{"formula": "ruthenium", "sg": "P63/mmc", "case": "decohesion at a (0001) layer of interstitial nitrogen atoms, 1 N per 4 primitive in-plane unit cells (planar density 3.95 × 10¹⁴ cm⁻²), electrically neutral cell, fracture plane between layers initially 2.13 Å apart", "xc": "PBEsol on rescaled r2SCAN geometries", "remark": "not checked against measurements", "change in unrelaxed cleavage energy per N atom with respect to the pristine crystal [eV]": -1.89, "ideal cleavage strength (rigid separation, estimated at the opening where the r2SCAN stress peaks) [GPa]": 40.2, "relative shift of the maximum traction from the pure-crystal value, estimated at the opening of maximum traction in r2SCAN [%]": -4.4}
{"formula": "wurtzite AlN co-doped with Zn (16.7% of cation sites) and Zr (16.7% of cation sites)", "case": "(0001) film, -3% biaxial strain, one Al32Zn8Zr8N48 SQS", "xc": "LDA", "remark": "not checked against measurements", "c-axis longitudinal speed of sound under open-circuit conditions [km/s]": 8.89}
{"formula": "amorphous SiO2 with one OH group to six Si (modelled as Si36O75H6)", "case": "reaction Si-OH + H2O → Si-OH + H2O of one molecule with one Si-OH bond, at one 1.61 Å bond picked for a low transition state, with the attacked Si bonded to 4 O, and the leaving O to 1 H and 1 Si at an angle of 120° to the bond, in the product", "xc": "r2SCAN+rVV10", "remark": "the glass is a bond-switching model", "net atomic charge on the attacked Si (Bader) [e]": 3.26, "AIM charge on the oxygen atom from the reactant molecule [e]": -1.45}
{"formula": "the reaction HCOOH* → HCOO* + H* on Rh(111) precovered with 1.9 (Cp) per nm²", "case": "1.57 nm² cell", "xc": "harmonic transition-state theory on optB88-vdW//rev-vdW-DF2", "remark": "the same calculation in rev-vdW-DF2 missed its lab check on clean surfaces' barriers; an adsorbed state may be short-lived", "log10(k1/s⁻¹), forward step, T = 200 °C": 12.3, "log10(k1/s⁻¹), forward step, T = 300 °C": 12.4, "log10(k1/s⁻¹), forward step, T = 400 °C": 12.5}
{"formula": "an isolated pair of neutral H and Co atoms", "case": "lowest electronic state found", "xc": "scalar-relativistic r2SCAN", "E(HOMO) at a distance of 0.05 Å [eV]": -4.14, "E(HOMO) at a distance of 0.07 Å [eV]": -4.32, "E(HOMO) at a distance of 0.1 Å [eV]": -4.23, "E(HOMO) at a distance of 0.125 Å [eV]": -3.91, "E(HOMO) at a distance of 0.15 Å [eV]": -3.65, "E(HOMO) at a distance of 0.2 Å [eV]": -3.33}
{"formula": "gas-phase reaction GaMe2Cl + HF → GaMeFCl + CH4", "xc": "CCSD(T)//PBE0-D3(BJ)", "remark": "not checked against measurements; the barrier from the reactants' complex may be much higher", "enthalpy of activation, ΔH‡, at T = 298 K for a single step, with separated reactants as the zero of enthalpy [kJ mol⁻¹]": 44.5}
{"formula": "otherwise H-covered 4H-SiC(000-1) with bilayer steps", "case": "reaction GeH4(g) → GeH3* + H* (dissociative adsorption) at two neighbouring atoms of a step's edge (bare Si and bare Si), 2.62 nm² cell", "xc": "rev-vdW-DF2//r2SCAN+rVV10", "remark": "not checked against measurements; a structure isn't fully relaxed; its electronic state is in doubt", "pre-reaction adsorption energy, negative when bound [eV]": -0.25, "reaction energy relative to the separated reactants [eV]": -3.11}
{"formula": "non-polar orthorhombic (Pbcn) HfO2 with In on 6.25% of the cation sites and compensating vacancies on 1.56% of the O sites", "case": "stress-free, one quasi-random Hf30In2O63 cell", "xc": "r2SCAN+rVV10", "remark": "not checked against measurements", "energy above the polar orthorhombic phase (Pca2_1) [meV per formula unit]": 76.6}
{"formula": "W5 cluster adsorbed on clean TiC(100)", "case": "most favorable adsorption geometry found, cluster unreacted with the surface", "xc": "RPBE", "remark": "the same calculation in r2SCAN+rVV10 missed its lab check; rests on an intact structure that is metastable against reacting with the surface", "dissociation energy into adsorbed 3-atom and 2-atom clusters [eV]": 3.57}
{"formula": "2×1-reconstructed clean Si(001)", "case": "reaction AsH3(g) → AsH2* + H* (dissociative adsorption) at neighbouring atoms of two dimers in one row (bare Ge and bare Ge), periodic surface cell, 2.36 nm²", "xc": "RPBE//r2SCAN+rVV10", "remark": "not checked against measurements", "pre-reaction adsorption energy, negative when bound [eV]": -0.28}
{"formula": "OH-covered wurtzite CoO(0001) (5.7 bridging OH/nm²) as a model for the native oxide on Co", "case": "reaction MoCl5 → MoCl5* (between the inhibitors) at a full inhibitor layer of acetic acid (bound by AcOH + OH* → C2H3O2* + H2O; 5.7 per nm²), less one molecule per cell,, surface cell area 1.40 nm², p = 10 Pa", "xc": "transition-state theory on rev-vdW-DF2//r2SCAN+rVV10", "remark": "not checked against measurements; from a constrained structure, not a true saddle; its electronic state is in doubt; the top may be a constrained point on the way into the layer; this method nearly closes the oxide's gap; with estimated vibrations", "log10 of the rate constant from the adsorbed state in s⁻¹ at 400 °C": 9.4}
{"formula": "fcc Ir(111)/hcp Ti(0001)/fcc Ir(111) heterostructure with an Ti thickness of 4 atomic planes", "case": "bottom-to-top order, 16:13:16 commensurate interface supercell (surface cells per layer), max. strain 1.8%, layer-to-layer twist of close-packed rows 14°, then 14°, top electrode twinned with respect to the bottom one", "xc": "r²SCAN", "remark": "an idealized interface", "Ir–Ti interlayer distance (Ir underneath) [Å]": 2.17, "closest Ir–Ti contact between the titanium layer and the iridium below it [Å]": 2.38}
{"formula": "the gas-phase reaction SiH2I2 → SiHI2 + H", "xc": "a collision-limit estimate on CCSD(T)//PBE0-D3(BJ) with Lindemann falloff", "remark": "not checked against measurements", "log10 of the upper limit to the rate constant in s⁻¹ at 300 °C in 100 Pa of N2": -18.2}
{"formula": "F occupying the oxygen site in underdense a-InGaZnO4 (ρ = 5.24 g cm⁻³)", "case": "mean over 3 sites with 2 Ga around the defect's anion, Fermi level at the conduction band minimum, against ½F2 and ½O2", "xc": "HSE", "remark": "a learned potential made the glass; not checked against measurements", "defect formation energy E^f[X^q] for q = +1 [eV]": -0.50}
{"formula": "the gas-phase dissociative electron attachment e⁻ + SbH2(OEt) → SbH(OEt)⁻ + H", "xc": "B2GP-PLYP-D3(BJ)//ωB97X-D3(BJ)", "remark": "not checked against measurements", "0 K thermochemical limit for the reaction [eV]": 1.48}
{"formula": "free-standing (010) nanosheet of β-Ga2O3 (C2/m) containing 9 layers of cations", "case": "indices based on a 12.2 × 3.0 × 5.8 Å unit cell, bare surfaces", "xc": "r2SCAN+rVV10", "remark": "not checked against measurements", "surface stress σs parallel to the 5.81 Å side of the cell (+ tensile, − compressive) [N/m]": -1.44, "in-plane surface stress normal to the 5.81 Å lattice vector (positive = tensile) [N/m]": 0.54, "absolute off-diagonal component of the surface stress tensor, with one axis along the 5.81 Å cell edge [N/m]": 0.61}
{"formula": "benzaldehyde adsorbed on amorphous SiO2 with 4.1 F per nm²", "case": "coverage 0.69 per nm², intact", "xc": "ωB97M-V//r2SCAN+rVV10", "remark": "not checked against measurements; one small patch, and a learned potential made the glass; the surface is metastable, as it has a lower form", "ΔE_ads (negative means binding) [eV]": -0.88}
{"formula": "gaseous Al(SiH3)Cl⁺", "case": "singlet, cation of: chloro(silyl)aluminium", "xc": "ωB97X-D3(BJ)", "zero-point vibrational energy [eV]": 0.729, "lowest harmonic wavenumber ν̃_min [cm^-1]": 99, "maximum harmonic vibrational wavenumber [cm^-1]": 2320}
{"formula": "initially bare TiN(111), ending in Ti, after replacing 6.5 N per nm² by 3 Cl each", "case": "removal of one surface atom as TiCl(g), 0.93 nm^2 surface supercell", "xc": "r2SCAN+rVV10", "remark": "not checked against measurements; a rebuilt layer, which a real surface needn't reach; an upper bound; r2SCAN+rVV10's magnetism here may be an artefact; the slab may be too thin", "energy of removal at the most favourable site found, using surface ligands where any are needed [eV]": 4.66}
{"formula": "Mo(110), with half a layer of O in threefold hollows (2×1)", "case": "Cl atom (in Cl3Hf; bonded to Hf) of reacted HfCl4 (split into Cl3Hf (on Mo and O) and Cl (on Mo)), coverage 0.89 per nm²", "xc": "r2SCAN ΔSCF on r2SCAN+rVV10 geometries", "remark": "its lab check passed, but had no case like this; other products may be lower", "Cl 2p3/2 core-level binding energy relative to EF (calibrated against one experimental peak) [eV]": 199.14}
{"formula": "zinc blende boron arsenide", "case": "Vac(B) defect, lowest-energy configuration for each charge state", "xc": "r²SCAN", "remark": "the spin is unsure; not checked against measurements", "V_rel (q = -1, EF = VBM) [Å3]": -1.5, "Ω_rel for q = -1 with EF at the conduction-band minimum [Å3]": -0.4, "lowest (most negative or least positive) strain derivative of the formation energy among defect orientations, (001) biaxial tension, charge state -1, Fermi level at the valence band maximum [meV/%]": -24, "maximum dE_f/dε over defect orientations for biaxial tensile strain in the (001) plane, q = -1, EF at the VBM [meV/%]": 109, "lowest slope of formation energy vs. tensile strain among defect orientations, uniaxial stress along [110], charge -1, Fermi level at the valence band maximum [meV/%]": -12, "maximum strain derivative of the defect formation energy over orientations, uniaxial tension along [110], charge state -1, Fermi level at the VBM [meV/%]": 53}
{"formula": "anatase titanium dioxide", "case": "Al(Ti)-F(O) pair, charge state 0", "xc": "r²SCAN", "remark": "such values missed their lab check", "initial-state O 1s core-level binding energy shift relative to the pristine crystal for an atom 2.0 Å from the defect center [eV]": -0.21, "initial-state contribution to the O 1s XPS binding-energy shift from the pristine crystal, averaged over 2 atoms 2.1 Å from the defect centre [eV]": -0.30, "initial-state O 1s core-level binding energy shift relative to the pristine crystal for an atom 2.2 Å from the defect center [eV]": -0.32, "initial-state O 1s core-level binding energy shift relative to the pristine crystal for an atom 2.8 Å from the defect center [eV]": -0.26, "initial-state O 1s core-level binding energy shift relative to the pristine crystal for an atom 3.4 Å from the defect center [eV]": 0.12, "initial-state contribution to the O 1s XPS binding-energy shift from the pristine crystal, averaged over 2 atoms 3.5 Å from the defect centre [eV]": 0.02}
{"formula": "clean W(110) surface", "case": "HfCl4 adsorbed on a full inhibitor layer of trimethylamine (bound by NMe3 → C3H8N* + ½ H2; 3.4 per nm²), less one molecule per cell,, surface cell area 1.48 nm², p = 10 Pa", "xc": "transition-state theory on r2SCAN+rVV10", "remark": "not checked against measurements; with estimated vibrations", "log10 θeq of the intact molecule at 250 °C, neglecting reactions": -8.1}
{"formula": "gaseous aluminium monochloride (AlCl)", "case": "Al atom (bonded to Cl), free gas-phase molecule", "xc": "HSE06 ΔSCF on r2SCAN+rVV10 geometries", "remark": "its lab check passed, but lacked some of these elements", "Al 2p3/2 binding energy shift relative to Al bonded to 3 Cl in gas-phase AlCl3 [eV]": -0.67}
{"formula": "reaction Si(OH)3-SiH3 + HF2⁻ (Si-Si cleavage, aqueous, Si cluster model)", "case": "no further explicit waters, etchant at 1 mol/L, associative path", "xc": "r2SCAN-D4/SMD//B3LYP-D4", "remark": "this method missed its lab check; with so few waters the separated reactants lie too high, so the etchant seems too reactive", "relative Gibbs energy of the pre-reactive complex (25 °C, separated reactants as zero) [kJ mol⁻¹]": -13.8, "ΔG of TS1 for Si-F bond formation at 25 °C with respect to the separate reactants [kJ mol⁻¹]": 24.5, "Gibbs free energy of the intermediate (adduct) relative to the separated reactants at 25 °C [kJ mol⁻¹]": 8.1, "Gibbs free energy of TS2 (Si–Si cleavage with 2 H transfers) relative to the separated reactants at 25 °C [kJ mol⁻¹]": 37.9, "free energy of the product complex with respect to the isolated reactants at 25 °C [kJ mol⁻¹]": -105.2}
{"formula": "pristine (-111) facet of m-ZrO2", "case": "C atom (bonded to H, 2 C and Ru, and to Zr of the surface) of intact adsorbed Ru(EtCp)2, adsorbed at a surface density of 0.75 × 10¹⁴ per cm²", "xc": "HSE06 ΔSCF on r2SCAN+rVV10 geometries", "remark": "not checked against measurements", "core-level C 1s binding-energy shift (relative to C bonded to H, 2 C and Ru in gaseous Ru(EtCp)2, 1.43, 1.43 and 2.18 Å from its heavy neighbours) [eV]": -0.04}
{"formula": "aqueous cleavage of the Ga-O bond of Ga(OH)2(H2O)-OZn(OH)(H2O)2 (a cluster model of an oxide of In, Ga, Zn or Sn, such as IGZO or ITO) by H2O2 (keeping its O-O bond)", "case": "extra explicit waters: 3, etchant: 1 M, path: new group binds to the metal first", "xc": "ωB97M-V/SMD//B3LYP-D4", "remark": "this method missed its lab check; includes the metal's uptake of water; the metal may hold too few waters; forms with a further bridge, which can be much lower, were left out", "relative Gibbs energy of the pre-reactive complex (25 °C, separated reactants as zero) [kJ mol⁻¹]": -0.9, "free energy of TS1 (Ga–O formation with H transfer) relative to the isolated reactants at 25 °C [kJ mol⁻¹]": 38.6, "G(intermediate) − G(separated reactants) at 25 °C (bond intact, new non-aqua ligand on the metal) [kJ mol⁻¹]": 8.6, "free energy of the second transition state (Ga–O bond breaking) relative to the isolated reactants at 25 °C [kJ mol⁻¹]": 44.7, "free energy of the product complex with respect to the isolated reactants at 25 °C [kJ mol⁻¹]": 10.0}
{"formula": "amorphous HfO2 film surface with an areal OH density of 6.7/nm²", "case": "reaction O-[C3H9Si]* + MoCl5 → O-MoCl4* + [C3H9Si]Cl at a full inhibitor layer of (dimethylamino)trimethylsilane (bound by SiMe3(NMe2) + H* → SiC3H9* + C2H7N; 2.5 per nm²), simulation cell cross-section 1.19 nm²", "xc": "rev-vdW-DF2//r2SCAN+rVV10", "remark": "not checked against measurements; one patch of a glass that a learned potential made; other bonds change too", "energy of the adsorbed products relative to the separated reactants [eV]": -1.29, "ΔE_rxn (separated reactants → separated products) [eV]": -0.82}
{"formula": "α-TeO2", "sg": "P41212", "case": "Nb on Te's site, in the growth that favours it most, with chemical potentials relative to the elements of -6.27 eV for Nb and 0 eV for Te", "xc": "r2SCAN with HSE06 band edges", "remark": "not checked against measurements", "E_f(q = +1, EF = E_VBM) [eV]": -0.83, "E_f(q = 0, EF = E_VBM) [eV]": 1.96, "E_f(q = -1, EF = E_VBM) [eV]": 4.45, "formation energy for EF in the middle of the band gap [eV]": 1.25}
{"formula": "amorphous mixed oxide of indium, gallium and zinc in the atomic proportions 2:1:2", "case": "Ga atom (bonded to 4 O; to 5 O without the defect; 1.97 Å from the defect) at an O vacancy (charge +2; the missing O was bonded to 2 In, 1 Ga and 1 Zn; nearest metals Zn at 1.9 Å, Ga at 2.0 Å, In at 2.4 Å, In at 2.6 Å and Ga at 3.3 Å)", "xc": "r²SCAN", "remark": "such values missed their lab check; a learned potential made the glass", "C_Q (e²qQ/h) of ⁷¹Ga [MHz]": 19.7, "asymmetry ηQ of the quadrupole coupling tensor": 0.30}
{"formula": "Lu-doped wurtzite Al0.83Sc0.17N with Lu on 2.08% of cation sites", "case": "stress-free, Al39Sc8LuN48 SQS supercell, one configuration, monodomain", "xc": "GGA-PBEsol", "remark": "the same calculation in r2SCAN+rVV10 missed its lab check", "d33 [pm/V]": 12.8, "d31 [pm/V]": -5.0, "d15 [pm/V]": -3.2, "d33,f of a substrate-clamped film along the c axis [pm/V]": 7.99}
{"formula": "reaction Co(CO)(NO)(N2)(g) + e⁻ → Co(NO)(N2)⁺(g) + CO(g) + 2e⁻", "xc": "B2GP-PLYP-D3(BJ)//ωB97X-D3(BJ)", "remark": "not checked against measurements", "0 K thermochemical limit for the reaction [eV]": 8.36}